Formula & Space group & Case & Method & Strain energy per atom [meV atom⁻¹] & Half-trace of the in-plane stress tensor (compression negative) [GPa] \\
\hline
Pb2 S1 Se2 Sn1 & P3̄m1 & +2% (101̄0) biaxial strain, out-of-plane dimension fixed & vdW-DF2 & 8.082 & 1.957 \\